Relaxed structures from a DFT study of these cases:
- an O vacancy with added NH near the interface of amorphous La2O3 on amorphous SiO2
- an O vacancy near the interface of amorphous La2O3 on amorphous SiO2

They can include metastable forms and reference structures, such as a clean host or a free molecule. Learned potentials proposed many of the starting structures, and made any amorphous part.

A periodic cell (HLa36NO123Si35, charge +4), relaxed in r2SCAN:
196
Lattice="11 0 0 0 11 0 0 0 26.0342" pbc="T T T"
Si 1.317 3.865 0.002
O 0.741 8.184 0.192
La 1.35 0.727 0.326
O 5.803 8.185 0.265
O 4.58 5.89 0.401
O 7.412 10.849 0.588
La 8.77 2.873 0.661
O 2.697 3.316 0.723
La 10.292 6.279 0.683
O 9.97 0.438 0.751
O 0.058 3.445 0.941
O 3.007 10.177 0.993
La 2.626 7.27 1.179
O 5.511 3.333 1.846
O 8.71 5.006 2.077
O 0.827 6.216 2.425
La 7.27 9.056 2.413
O 5.384 10.624 2.397
O 1.318 0.883 2.725
O 8.568 2.053 2.78
O 9.568 8.608 2.881
La 6.523 5.295 2.96
La 3.061 3.644 3.094
La 10.116 0.05 3.216
O 2.792 8.125 3.31
La 3.128 10.515 3.338
La 6.373 1.501 3.426
La 9.87 3.97 3.954
O 6.411 7.573 3.989
La 0.343 7.615 4.16
O 3.741 1.897 4.306
O 4.435 5.135 4.41
O 7.886 10.469 4.367
O 7.338 4.1 4.649
O 1.346 3.715 4.655
O 10.307 1.773 4.92
O 0.698 10.017 4.927
La 4.178 7.508 5.115
La 1.492 1.571 5.505
O 10.3 5.761 5.491
O 3.588 9.957 5.715
O 6.309 1.527 5.785
La 7.637 8.579 6.005
La 5.528 3.757 6.207
O 1.993 7.392 6.163
La 8.595 1.124 6.305
La 1.649 5.08 6.604
O 5.608 8.06 6.987
La 1.6 9.546 7.003
La 5.112 10.928 7.223
O 1.678 2.744 7.51
O 9.019 3.053 7.596
La 9.11 5.593 7.619
O 7.527 10.408 7.572
O 9.086 7.97 7.697
O 10.687 0.195 7.813
O 3.795 4.91 7.757
O 6.745 4.979 7.89
O 5.321 2.181 8.273
O 0.254 5.204 8.43
O 3.059 10.842 8.427
La 5.176 6.504 8.815
La 10.809 2.509 9.011
La 9.295 9.888 9.123
La 3.335 2.821 9.22
La 7.318 3.038 9.268
O 8.966 1.324 10.053
O 8.941 4.707 10.13
O 4.549 8.605 10.084
La 0.765 5.837 10.546
O 3.167 6.749 10.543
O 0.244 8.538 10.489
O 1.216 3.638 10.619
La 2.867 10.248 10.699
O 2.686 1.405 10.979
O 6.287 6.505 11.014
N 3.736 7.956 11.116
H 0.922 8.644 11.173
O 4.195 3.86 11.417
O 6.647 2.63 11.532
O 8.488 9.737 11.452
La 6.338 8.711 11.782
La 8.067 5.307 12.148
O 5.02 10.705 12.127
La 8.497 1.161 12.255
Si 5.404 3.268 12.345
La 2.002 2.711 12.624
La 4.209 6.083 12.727
O 10.482 6.288 12.673
La 10.053 8.79 12.934
O 1.437 9.61 12.855
O 0.045 1.47 12.98
O 1.799 5.172 13.039
O 5.928 4.537 13.194
O 4.668 2.131 13.288
O 8.839 3.323 13.289
O 8.066 7.582 13.413
Si 4.78 0.507 13.502
Si 0.472 5.682 13.829
O 5.593 7.712 13.877
O 9.472 10.766 14.048
O 3.29 0.166 14.06
Si 2.047 10.125 14.262
Si 10.647 0.82 14.428
O 6.039 0.25 14.512
O 10.739 4.515 14.677
Si 7.009 7.712 14.668
Si 9.453 3.487 14.771
O 0.883 6.915 14.835
O 0.916 0.003 15.069
O 2.604 8.847 15.104
O 10.04 2.062 15.314
O 3.449 6.263 15.325
O 7.269 9.125 15.419
Si 2.23 7.372 15.638
O 8.264 4.089 15.707
O 7.308 6.539 15.722
Si 6.6 10.521 15.878
O 5.579 4.681 16.158
Si 7.164 5.079 16.392
Si 4.154 5.333 16.546
O 7.703 0.42 16.642
O 3.028 4.215 16.87
O 5.339 10.273 16.854
O 2.049 7.404 17.234
O 0.872 2.827 17.679
O 4.373 6.358 17.776
Si 8.183 1.133 18.017
O 7.509 5.133 17.979
O 9.792 1.302 18.085
Si 2.292 3.46 18.111
O 7.464 2.575 18.166
Si 3.259 7.412 18.338
Si 5.111 9.874 18.409
O 3.861 8.877 18.489
O 3.316 2.315 18.599
Si 10.665 2.511 18.727
O 9.671 3.789 18.911
Si 8.051 3.906 18.892
O 6.463 9.147 18.979
O 4.759 0.199 19.269
O 7.761 0.331 19.345
O 1.884 4.493 19.294
Si 3.663 1.263 19.775
O 2.742 6.903 19.755
Si 7.526 9.878 19.967
O 0.296 2.137 20.18
O 8.972 9.182 20.208
O 2.333 0.472 20.255
O 7.505 4.013 20.413
Si 2.403 5.486 20.444
O 4.259 2.138 21.019
Si 1.008 0.97 21.056
O 3.731 4.799 21.057
O 0.328 8.224 21.108
O 10.92 10.797 21.209
Si 10.194 9.365 21.278
O 6.73 10.042 21.371
O 1.352 5.866 21.63
Si 4.26 3.516 21.855
Si 7.301 3.818 21.986
Si 1.272 7.413 22.142
O 2.843 7.911 22.24
O 5.733 3.839 22.41
O 1.556 1.524 22.488
O 7.865 2.394 22.556
O 9.496 9.228 22.731
O 7.955 5.057 22.79
Si 6.239 9.968 22.866
O 3.38 3.345 23.226
O 4.703 9.533 23.162
Si 3.798 8.212 23.484
O 6.321 0.423 23.596
O 0.701 7.689 23.639
Si 2.368 2.147 23.732
O 7.112 8.907 23.72
Si 7.428 1.596 23.895
O 4.786 7.04 24.012
Si 8.691 8.618 23.951
O 8.896 7.047 24.237
Si 8.174 5.587 24.286
O 8.742 0.877 24.554
O 0.867 10.298 24.598
O 3.295 1.268 24.745
O 1.234 2.867 24.697
O 2.884 8.556 24.796
Si 1.188 8.771 24.784
O 6.808 2.544 25.044
O 6.755 5.798 25.121
O 9.125 4.702 25.198
O 9.126 9.304 25.355
Si 5.516 6.827 25.473
La 4.809 3.619 25.658
O 1.387 5.439 25.79
Si 8.82 10.828 25.832
La 4.928 10.486 25.987

A periodic cell (HLa36NO123Si35, charge +4), relaxed in r2SCAN:
196
Lattice="11 0 0 0 11 0 0 0 26.0342" pbc="T T T"
Si 1.192 3.959 0.05
O 4.493 5.905 0.179
O 5.862 8.147 0.191
La 1.264 0.826 0.313
O 0.831 8.241 0.278
O 7.339 10.938 0.634
La 8.68 2.955 0.705
La 10.079 6.57 0.73
O 9.898 0.464 0.79
O 2.663 3.683 0.751
O 2.984 10.404 0.922
O 0.052 3.306 1.017
La 2.52 6.921 1.151
O 5.548 3.326 1.858
O 8.733 5.06 2.069
La 7.225 8.939 2.304
O 0.64 6.047 2.44
O 5.335 10.395 2.372
O 1.238 0.852 2.705
O 9.56 8.468 2.689
O 8.491 2.189 2.858
La 3.31 3.552 3.083
La 10.082 0.024 3.204
La 6.737 5.223 3.242
O 2.741 7.946 3.235
La 3.04 10.398 3.245
La 6.322 1.296 3.337
La 10.324 3.971 3.645
O 6.425 7.516 3.961
O 3.808 1.649 4.102
La 0.367 7.581 4.127
O 7.871 10.441 4.232
O 4.559 5.05 4.506
O 1.564 3.627 4.602
O 0.704 9.959 4.84
O 10.39 1.799 4.882
La 4.195 7.49 5.09
O 7.599 4.57 5.186
O 10.554 5.634 5.297
La 1.549 1.479 5.45
O 3.599 9.912 5.643
O 6.338 1.619 5.669
La 7.605 8.618 5.969
O 2.041 7.338 6.135
La 8.593 1.233 6.231
La 5.631 3.806 6.368
La 1.71 5.011 6.566
O 5.569 8.053 7.024
La 1.615 9.483 6.96
La 9.042 5.45 7.151
La 5.109 10.944 7.173
O 1.835 2.682 7.442
O 9.146 7.902 7.447
O 7.533 10.447 7.441
O 10.781 0.193 7.74
O 8.974 3.013 7.666
O 3.843 4.91 7.833
O 6.762 5.019 8.081
O 0.116 5.037 8.213
O 5.423 2.188 8.288
O 3.115 10.667 8.366
La 5.161 6.54 8.881
La 10.944 2.419 8.956
La 9.353 9.851 9.056
La 3.415 2.85 9.21
La 7.436 3.123 9.405
O 9.107 1.357 10.06
O 4.126 8.518 10.32
O 9.031 4.855 10.361
La 0.364 5.829 10.357
O 0.201 8.869 10.39
O 2.184 1.386 10.641
O 1.193 3.799 10.564
La 2.34 10.212 10.591
O 3.054 6.519 10.734
O 6.183 6.569 11.113
N 3.546 7.706 11.307
O 8.365 9.744 11.303
O 4.179 3.691 11.435
O 6.561 2.332 11.518
H 2.733 8.183 11.739
La 6.248 8.777 11.864
La 8.546 1.101 12.225
O 4.703 10.578 12.225
Si 5.397 3.074 12.345
La 8.062 5.412 12.316
La 1.921 2.712 12.503
La 10.206 8.805 12.632
O 10.549 6.288 12.703
La 4.238 5.886 12.887
O 1.546 9.617 12.949
O 0.087 1.394 13.005
O 5.978 4.356 13.141
O 8.814 3.297 13.25
O 1.837 5.037 13.225
O 4.593 2.033 13.33
O 8.115 7.73 13.38
Si 4.673 0.413 13.594
Si 0.483 5.632 13.885
O 5.655 7.609 13.922
O 9.492 10.664 13.955
O 3.269 0.173 14.362
Si 10.626 0.728 14.43
Si 2.044 10.108 14.411
O 6.029 0.117 14.478
Si 9.411 3.418 14.745
O 10.648 4.495 14.692
Si 7.097 7.714 14.67
O 0.882 6.848 14.914
O 2.58 8.809 15.224
O 0.841 10.926 15.163
O 9.979 1.981 15.271
O 3.457 6.262 15.394
O 7.249 9.062 15.547
O 7.485 6.446 15.592
O 8.211 3.959 15.704
Si 2.203 7.328 15.718
Si 6.603 10.498 15.898
O 5.598 4.75 16.145
Si 7.206 5.053 16.362
O 7.718 0.452 16.582
Si 4.182 5.364 16.616
O 5.365 10.331 16.919
O 3.081 4.237 16.969
O 2.04 7.342 17.317
O 0.885 2.875 17.716
O 4.414 6.397 17.836
O 7.541 5.143 17.949
Si 8.197 1.152 17.967
O 9.804 1.334 18.059
O 7.466 2.584 18.162
Si 2.302 3.492 18.184
Si 3.272 7.431 18.387
O 3.84 8.915 18.492
Si 5.102 9.901 18.457
O 3.3 2.33 18.683
Si 10.668 2.528 18.739
O 9.668 3.798 18.941
Si 8.051 3.916 18.886
O 6.428 9.147 19.061
O 4.75 0.214 19.337
O 7.775 0.317 19.271
O 1.884 4.523 19.369
O 2.773 6.942 19.816
Si 3.666 1.282 19.852
Si 7.521 9.916 19.985
O 0.287 2.136 20.194
O 8.955 9.218 20.282
O 2.344 0.494 20.355
O 7.476 4.035 20.399
Si 2.427 5.527 20.499
Si 1.002 1.007 21.113
O 4.275 2.167 21.085
O 3.781 4.846 21.066
O 0.273 8.226 21.184
Si 10.177 9.403 21.348
O 10.93 10.82 21.279
O 6.749 10.198 21.385
O 1.396 5.906 21.705
Si 4.286 3.568 21.883
Si 7.325 3.833 21.978
Si 1.26 7.454 22.204
O 2.802 8.032 22.239
O 5.764 3.871 22.446
O 1.527 1.618 22.537
O 7.887 2.4 22.531
O 8.038 5.044 22.774
O 9.497 9.3 22.813
Si 6.213 10.086 22.858
O 4.671 9.649 23.123
O 3.368 3.454 23.238
Si 3.804 8.303 23.445
O 6.268 0.526 23.618
O 0.737 7.719 23.722
O 7.074 9.022 23.72
Si 2.346 2.272 23.763
Si 7.436 1.645 23.89
O 4.837 7.138 23.876
Si 8.634 8.681 23.985
O 8.821 7.103 24.23
Si 8.177 5.601 24.272
O 8.708 0.863 24.557
O 0.88 10.32 24.636
O 1.209 2.975 24.735
O 3.285 1.43 24.795
O 2.951 8.598 24.821
Si 1.251 8.81 24.854
O 6.865 2.639 25.022
O 6.709 5.766 25.019
O 9.114 4.793 25.264
Si 5.507 6.84 25.349
O 9.031 9.315 25.437
La 4.815 3.626 25.631
O 1.044 5.517 25.793
La 4.87 10.446 25.937
Si 8.745 10.87 25.875

A periodic cell (HLa36NO123Si35, charge +3, net moment 1 μB), relaxed in r2SCAN:
196
Lattice="11 0 0 0 11 0 0 0 26.0342" pbc="T T T"
La 4.916 10.475 0.025
La 1.304 0.852 0.283
O 0.845 8.193 0.322
O 5.908 8.175 0.264
O 4.744 5.846 0.434
La 8.766 2.924 0.65
O 2.65 3.742 0.717
O 7.409 10.84 0.661
O 9.98 0.401 0.775
La 10.054 6.532 0.768
O 0.082 3.236 0.871
O 2.997 10.473 0.975
La 2.532 6.829 1.2
O 5.45 3.122 1.799
O 8.589 4.951 2.051
O 0.632 6.031 2.436
La 7.192 8.957 2.434
O 5.332 10.537 2.46
O 9.486 8.337 2.585
O 1.356 1.073 2.729
O 8.557 2.02 2.761
La 6.327 5.205 2.89
La 2.771 3.332 3.149
La 10.09 0.076 3.198
O 2.689 7.993 3.177
La 2.984 10.438 3.334
La 6.403 1.424 3.408
La 9.679 3.926 3.997
O 6.291 7.465 3.998
La 0.202 7.522 4.06
O 4.25 4.994 4.204
O 7.93 10.377 4.313
O 7.156 3.993 4.567
O 3.555 1.819 4.67
O 0.657 9.937 4.692
O 1.143 3.622 4.751
O 10.196 1.676 4.935
La 4.03 7.363 5.049
O 10.098 5.743 5.481
O 3.487 9.761 5.593
La 1.315 1.523 5.781
O 6.261 1.456 5.76
O 1.812 7.272 5.991
La 5.291 3.66 6.111
La 7.414 8.56 6.063
La 8.537 1.044 6.375
La 1.382 5.061 6.595
La 1.401 9.383 6.825
O 5.387 8.007 6.983
La 4.883 10.946 7.096
O 3.644 4.952 7.48
O 8.885 3.044 7.55
La 8.866 5.54 7.629
O 7.3 10.381 7.571
O 10.592 10.975 7.594
O 1.415 2.811 7.706
O 8.822 7.894 7.718
O 6.506 4.869 7.923
O 4.987 2.159 8.187
O 2.766 10.655 8.174
O 0.043 5.311 8.471
La 4.977 6.502 8.793
La 9.244 9.816 9.097
La 7.088 2.867 9.161
La 3.183 3.17 9.244
La 10.571 2.834 9.281
O 8.832 1.291 10.002
O 8.745 4.505 10.027
O 3.14 6.269 10.298
O 0.191 8.785 10.337
La 2.058 10.358 10.341
La 0.908 6.158 10.45
O 4.218 9.103 10.44
O 1.141 3.847 10.69
O 2.446 1.463 10.767
O 6.192 6.62 10.935
O 8.554 9.757 11.404
O 6.649 2.762 11.49
O 4.151 3.816 11.481
N 3.94 8.563 11.624
La 6.474 8.783 11.82
La 8.036 5.283 12.032
H 3.037 8.897 12.029
La 8.369 1.101 12.235
O 6.005 0.041 12.437
Si 5.421 3.318 12.372
La 1.996 2.789 12.563
La 4.207 6.132 12.556
O 10.596 6.339 12.597
O 0.014 1.557 12.748
La 10.246 8.806 12.706
O 1.573 9.692 12.81
O 5.937 4.636 13.146
O 1.91 5.226 13.094
O 8.818 3.369 13.22
O 8.17 7.603 13.34
O 4.749 2.204 13.374
Si 5.133 0.634 13.648
Si 0.541 5.742 13.791
O 5.696 7.65 13.834
O 3.679 10.945 13.844
O 9.716 10.727 13.975
Si 10.777 0.91 14.233
Si 2.25 10.241 14.169
O 10.759 4.569 14.592
Si 7.119 7.728 14.602
Si 9.48 3.533 14.678
O 1.244 0.382 14.804
O 0.929 6.973 14.824
O 6.109 0.589 14.94
O 2.578 8.97 15.127
O 10.113 2.102 15.163
O 7.292 9.215 15.249
O 3.496 6.388 15.335
Si 2.259 7.47 15.633
O 8.314 4.124 15.66
O 7.455 6.623 15.733
Si 6.709 10.518 16.001
O 5.647 4.819 16.14
Si 7.251 5.146 16.362
Si 4.217 5.46 16.533
O 7.889 0.228 16.838
O 3.111 4.323 16.89
O 5.462 10.123 16.945
O 2.1 7.529 17.239
O 0.976 2.882 17.683
O 4.417 6.463 17.791
O 7.586 5.122 17.956
Si 8.336 1.103 18.11
O 9.941 1.309 18.128
O 7.597 2.543 18.142
Si 2.395 3.525 18.11
Si 3.287 7.491 18.363
Si 5.2 9.876 18.513
O 3.422 2.362 18.558
O 3.916 8.93 18.646
Si 10.781 2.554 18.737
O 9.764 3.817 18.898
Si 8.141 3.896 18.863
O 6.556 9.19 19.119
O 4.873 0.267 19.279
O 1.976 4.5 19.342
O 7.921 0.394 19.495
Si 3.765 1.333 19.755
O 2.714 6.954 19.75
Si 7.616 9.941 20.088
O 2.44 0.539 20.248
O 0.398 2.192 20.202
O 9.04 9.202 20.331
O 7.596 3.972 20.39
Si 2.465 5.539 20.468
O 4.338 2.238 20.986
O 3.848 4.918 21.038
Si 1.114 1.016 21.06
O 0.381 8.237 21.219
O 0.043 10.826 21.212
Si 10.286 9.416 21.365
O 6.785 10.153 21.46
O 1.433 5.883 21.685
Si 4.352 3.615 21.823
Si 7.394 3.787 21.968
Si 1.334 7.42 22.24
O 2.901 7.926 22.312
O 5.829 3.891 22.385
O 1.652 1.56 22.5
O 7.896 2.338 22.545
O 8.105 4.996 22.767
O 9.602 9.357 22.83
Si 6.272 9.997 22.94
O 3.436 3.458 23.168
O 4.747 9.535 23.228
Si 3.853 8.211 23.561
O 6.314 0.441 23.692
Si 2.429 2.28 23.713
O 0.796 7.697 23.746
O 7.176 8.913 23.722
Si 7.459 1.595 23.918
O 4.828 7.017 24.047
Si 8.755 8.643 23.965
O 8.989 7.064 24.133
Si 8.281 5.595 24.245
O 8.741 0.831 24.593
O 1.276 3.007 24.63
O 0.941 10.283 24.663
O 3.347 1.468 24.786
O 2.98 8.549 24.906
Si 1.285 8.768 24.912
O 6.881 2.611 25.022
O 6.865 5.845 25.057
O 9.202 4.759 25.226
O 9.122 9.262 25.423
Si 5.616 6.816 25.481
La 4.8 3.55 25.677
O 1.034 5.533 25.749
Si 8.806 10.8 25.892
Si 1.198 3.971 25.99

A periodic cell (HLa36NO123Si35, charge +2), relaxed in r2SCAN:
196
Lattice="11 0 0 0 11 0 0 0 26.0342" pbc="T T T"
La 4.914 10.495 0.063
La 1.331 0.926 0.339
O 4.716 5.805 0.262
O 5.813 8.161 0.301
O 0.927 8.214 0.365
O 2.74 3.441 0.685
O 7.434 10.889 0.651
O 9.991 0.483 0.825
La 8.734 3.028 0.773
La 10.267 6.478 0.845
O 0.155 3.387 0.886
O 2.977 10.508 1.017
La 2.76 7.025 1.353
O 5.981 3.213 1.52
O 8.686 4.976 2.191
O 0.871 6.075 2.529
O 9.487 8.202 2.49
La 7.29 9.007 2.46
O 5.324 10.633 2.451
La 6.265 5.327 2.661
O 1.358 1.207 2.861
O 8.573 2.096 2.904
La 2.242 3.901 3.086
O 3.925 5.604 3.172
La 10.146 0.201 3.275
La 6.403 1.558 3.349
O 2.667 8.279 3.292
La 2.979 10.561 3.368
O 6.307 7.511 3.971
La 0.126 7.58 4.168
La 9.363 4.074 4.329
O 6.819 3.993 4.42
O 8.034 10.28 4.363
O 3.43 2.738 4.713
O 0.504 9.874 4.664
O 10.235 1.795 5.009
O 0.812 4.133 4.972
La 4.019 7.282 4.952
O 9.356 6.249 5.587
O 6.196 1.365 5.684
La 1.424 1.844 5.685
O 3.075 10.792 5.757
La 7.478 8.413 6.044
La 5.226 3.553 6.101
O 1.687 7.45 6.088
La 8.544 0.943 6.366
O 3.962 5.546 6.53
O 5.296 8.275 6.806
La 1.384 9.625 6.924
La 1.61 5.275 6.961
La 4.905 10.861 7.245
O 8.805 3.055 7.506
O 7.339 10.406 7.622
O 10.449 10.861 7.582
O 1.504 2.883 7.784
La 8.783 5.602 7.856
O 6.402 4.829 8.065
O 4.959 2.127 8.195
O 8.265 7.791 8.178
O 2.944 10.329 8.532
La 4.941 6.535 8.606
O 10.987 5.403 8.677
La 7.061 2.793 9.168
O 2.94 5.434 9.176
La 9.149 9.769 9.193
La 10.545 2.861 9.273
La 3.159 2.916 9.467
O 8.921 1.252 10.028
O 8.653 4.329 10.13
O 4.128 8.303 10.376
O 0.174 8.743 10.521
La 1.178 6.067 10.571
La 2.396 10.034 10.735
O 1.069 3.738 10.834
O 2.419 1.308 10.965
O 6.186 6.398 11.206
O 8.291 9.732 11.44
O 6.431 2.259 11.454
N 3.513 7.607 11.503
O 4.104 3.72 11.633
La 6.194 8.612 11.792
La 8.062 5.251 12.107
La 8.433 1.045 12.23
H 3.362 8.315 12.245
O 4.71 10.437 12.325
Si 5.368 3.018 12.398
La 1.901 2.641 12.708
O 10.633 6.269 12.673
La 10.179 8.744 12.679
O 10.998 1.354 13.001
La 4.37 5.854 12.996
O 1.471 9.599 13.087
O 8.805 3.251 13.241
O 6.069 4.237 13.196
O 1.937 5.129 13.197
O 4.604 1.946 13.385
O 8.142 7.544 13.356
Si 4.682 0.329 13.652
Si 0.539 5.622 13.861
O 5.69 7.609 13.997
O 9.446 10.637 14.02
Si 10.571 0.711 14.443
O 3.288 0.107 14.454
O 6.064 0.112 14.524
Si 2.001 10.11 14.512
O 10.758 4.39 14.594
Si 9.438 3.407 14.71
Si 7.169 7.674 14.658
O 0.886 6.766 14.998
O 0.829 0.01 15.223
O 9.957 1.979 15.294
O 2.491 8.817 15.369
O 3.491 6.294 15.455
O 7.405 9.062 15.463
O 8.289 4.018 15.695
O 7.514 6.503 15.717
Si 2.191 7.301 15.792
Si 6.694 10.441 15.883
O 5.646 4.765 16.157
Si 7.261 5.067 16.384
O 7.766 0.406 16.625
Si 4.238 5.386 16.648
O 5.465 10.172 16.899
O 3.134 4.259 16.996
O 2.069 7.282 17.402
O 0.957 2.885 17.716
O 4.48 6.393 17.886
Si 8.271 1.101 17.996
O 7.583 5.092 17.977
O 9.88 1.301 18.059
O 7.538 2.531 18.205
Si 2.367 3.502 18.208
Si 3.324 7.41 18.44
O 3.892 8.897 18.534
Si 5.189 9.84 18.453
O 3.379 2.334 18.659
Si 10.741 2.502 18.726
O 9.74 3.768 18.934
Si 8.12 3.877 18.906
O 6.5 9.1 19.101
O 4.86 0.21 19.254
O 7.886 0.255 19.305
O 1.956 4.511 19.417
Si 3.778 1.264 19.798
O 2.853 6.929 19.88
Si 7.599 9.862 20.029
O 0.381 2.098 20.166
O 2.459 0.467 20.29
O 9.027 9.137 20.305
O 7.585 4.026 20.425
Si 2.525 5.506 20.556
O 4.418 2.136 21.018
O 3.904 4.814 21.041
Si 1.107 0.949 21.053
O 0.344 8.152 21.25
O 0.051 10.746 21.163
Si 10.267 9.355 21.353
O 6.827 10.152 21.422
Si 4.41 3.522 21.844
O 1.531 5.884 21.792
Si 7.446 3.804 22.008
Si 1.361 7.439 22.294
O 2.891 8.044 22.31
O 5.872 3.828 22.437
O 1.616 1.531 22.483
O 8.022 2.358 22.502
O 8.136 5.018 22.812
O 9.593 9.386 22.817
Si 6.323 10.062 22.919
O 3.458 3.375 23.155
O 4.781 9.634 23.173
Si 3.881 8.325 23.533
O 6.398 0.519 23.636
Si 2.429 2.212 23.701
O 0.837 7.742 23.796
O 7.195 8.985 23.752
Si 7.578 1.636 23.892
O 4.872 7.123 23.963
Si 8.776 8.697 23.994
O 9.027 7.118 24.118
Si 8.329 5.654 24.28
O 8.826 0.847 24.58
O 1.3 2.998 24.604
O 3.345 1.367 24.736
O 0.942 10.329 24.731
O 7.018 2.696 24.948
O 3.039 8.663 24.896
O 6.898 5.926 25.043
Si 1.331 8.82 24.966
O 9.241 4.84 25.287
Si 5.599 6.846 25.412
O 9.165 9.322 25.437
La 4.883 3.528 25.59
O 1.368 5.537 25.816
Si 8.851 10.86 25.91
Si 1.348 3.96 25.973

A periodic cell (HLa36NO123Si35, charge +2), relaxed in r2SCAN:
196
Lattice="11 0 0 0 11 0 0 0 26.0342" pbc="T T T"
La 4.921 10.466 0.018
Si 1.366 3.898 0.058
O 4.605 5.782 0.097
O 5.753 8.116 0.303
La 1.347 0.865 0.44
O 0.935 8.203 0.356
O 7.422 10.847 0.583
La 8.726 2.979 0.719
O 9.981 0.46 0.807
O 2.747 3.353 0.799
La 10.351 6.423 0.842
O 0.127 3.348 0.95
O 3.041 10.458 1.08
La 2.81 7.058 1.373
O 6.07 3.271 1.522
O 8.76 5.026 2.133
O 5.406 10.595 2.448
La 7.26 9.019 2.459
O 0.895 6.131 2.575
La 6.443 5.328 2.714
O 9.557 8.475 2.656
O 8.602 2.056 2.825
O 1.322 0.959 2.941
O 4.094 5.749 2.974
La 2.723 3.827 3.234
La 10.069 0.046 3.267
La 6.36 1.58 3.38
O 2.707 8.319 3.401
La 3.157 10.627 3.428
O 6.416 7.511 4.038
O 4.083 2.281 4.123
La 9.659 3.946 4.109
La 0.24 7.659 4.192
O 7.926 10.318 4.414
O 6.972 4.036 4.513
O 1.017 3.694 4.803
La 4.052 7.171 4.947
O 10.116 1.704 5.021
O 0.39 9.917 4.989
O 10.026 5.803 5.599
La 1.25 1.534 5.709
O 3.61 5.004 5.708
O 6.231 1.337 5.812
O 3.061 10.768 5.96
La 5.338 3.517 6.133
O 1.83 7.421 6.128
La 7.466 8.529 6.057
La 8.471 0.988 6.405
La 1.403 5.143 6.65
O 5.351 8.14 6.908
La 1.47 9.476 7.107
La 4.943 10.846 7.365
O 8.685 3.054 7.559
O 1.572 2.825 7.677
La 8.771 5.565 7.689
O 7.374 10.331 7.705
O 10.681 0.219 7.782
O 8.872 7.898 7.828
O 6.217 4.971 8.084
O 4.982 2.092 8.272
O 10.871 5.13 8.475
O 3.243 9.755 8.669
La 4.875 6.791 8.902
O 2.893 5.591 8.976
La 10.59 2.72 9.117
La 9.339 9.836 9.145
La 7.035 2.949 9.272
La 3.172 3.077 9.37
O 8.89 1.327 10.046
O 8.652 4.476 10.098
La 0.963 6.109 10.248
O 0.296 8.608 10.476
O 1.12 3.747 10.727
O 2.553 1.287 10.839
La 2.719 9.896 10.887
O 6.406 6.579 11.08
O 4.151 7.99 11.052
O 8.502 9.777 11.379
O 6.535 2.398 11.565
O 4.181 3.82 11.572
La 6.398 8.794 11.833
La 8.14 5.3 12.114
La 8.516 1.122 12.236
O 4.925 10.641 12.247
Si 5.412 3.163 12.436
La 1.973 2.601 12.54
N 2.122 6.238 12.477
La 4.524 6.156 12.708
La 10.264 8.752 12.665
O 10.394 6.223 12.819
O 0.042 1.42 13.006
H 1.974 7.091 13.032
O 1.54 9.595 13.082
O 6.08 4.42 13.196
O 8.866 3.303 13.282
O 4.65 2.073 13.417
O 1.719 5.112 13.37
O 8.149 7.731 13.381
Si 4.795 0.448 13.625
Si 0.288 5.67 14.035
O 5.708 7.782 13.98
O 9.546 10.635 14.005
O 3.385 0.104 14.352
Si 10.633 0.745 14.441
O 6.148 0.183 14.528
Si 2.077 10.147 14.496
Si 7.173 7.757 14.684
Si 9.38 3.4 14.8
O 10.631 4.474 14.878
O 0.798 6.888 15.018
O 0.933 0.089 15.189
O 9.951 1.965 15.311
O 3.426 6.326 15.395
O 2.508 8.863 15.385
O 7.494 6.475 15.623
O 7.391 9.091 15.581
O 8.159 3.934 15.73
Si 2.166 7.348 15.79
Si 6.696 10.503 15.925
O 5.586 4.781 16.134
Si 7.191 5.073 16.363
Si 4.173 5.413 16.582
O 7.766 0.448 16.686
O 5.411 10.287 16.881
O 3.07 4.292 16.958
O 2.042 7.315 17.399
O 0.926 2.91 17.755
O 4.447 6.418 17.821
O 7.539 5.145 17.953
Si 8.244 1.158 18.059
O 9.851 1.356 18.129
O 7.504 2.585 18.238
Si 2.346 3.537 18.198
Si 3.317 7.433 18.418
Si 5.158 9.895 18.43
O 3.885 8.921 18.498
O 3.375 2.38 18.646
Si 10.71 2.568 18.78
O 9.706 3.841 18.94
Si 8.083 3.947 18.908
O 6.499 9.16 19.021
O 4.812 0.233 19.271
O 7.84 0.325 19.371
O 1.956 4.556 19.405
Si 3.739 1.308 19.798
O 2.887 6.95 19.87
Si 7.579 9.882 20.005
O 0.339 2.186 20.233
O 2.401 0.536 20.279
O 9.024 9.177 20.251
O 7.545 4.101 20.424
Si 2.517 5.54 20.555
O 4.379 2.162 21.026
Si 1.069 1.008 21.085
O 3.862 4.828 21.095
O 0.34 8.213 21.226
O 0.008 10.805 21.165
Si 10.244 9.399 21.323
O 6.788 10.063 21.4
O 1.498 5.933 21.762
Si 4.378 3.53 21.881
Si 7.42 3.831 22.003
Si 1.342 7.484 22.273
O 2.874 8.083 22.289
O 5.851 3.835 22.444
O 1.601 1.536 22.527
O 8.017 2.383 22.47
O 8.115 5.029 22.819
O 9.547 9.394 22.775
Si 6.31 10.059 22.906
O 3.452 3.35 23.206
O 4.761 9.671 23.181
Si 3.878 8.339 23.506
O 6.404 0.533 23.571
Si 2.427 2.182 23.762
O 0.821 7.764 23.78
O 7.179 9.009 23.778
Si 7.577 1.643 23.854
O 4.913 7.161 23.884
Si 8.764 8.696 23.972
O 9.014 7.121 24.086
Si 8.323 5.661 24.286
O 8.823 0.856 24.555
O 1.323 2.953 24.703
O 3.36 1.325 24.776
O 0.976 10.338 24.755
O 7.004 2.689 24.917
O 3.043 8.64 24.882
Si 1.336 8.819 24.962
O 6.898 5.931 25.06
O 9.256 4.849 25.277
Si 5.565 6.83 25.36
O 9.198 9.315 25.403
La 4.885 3.514 25.627
O 1.399 5.477 25.905
Si 8.855 10.846 25.874
